First-principles data

the interface of Al0.75In0.25P with AlSb0.3125P0.6875 on a (001) GaAs substrate was studied in HSE06 + SOC, where its Ec(second layer) - Ec(first layer) equals 0.067 eV, its Ev(first layer) - Ev(second layer) equals -0.691 eV, its theoretical band gap Eg of the first layer equals 2.049 eV and its theoretical band gap Eg of the second layer equals 1.424 eV.
Within a dielectric-dependent hybrid + SOC, the interface of β-AlGa0.75In0.25O3 with β-Al0.25In0.25Ga1.5O3 on a (−201) β-Ga2O3 substrate is found to have an Ec(second layer) - Ec(first layer) of -0.502 eV, a theoretical band gap Eg of the first layer of 5.746 eV and a theoretical band gap Eg of the second layer of 5.051 eV.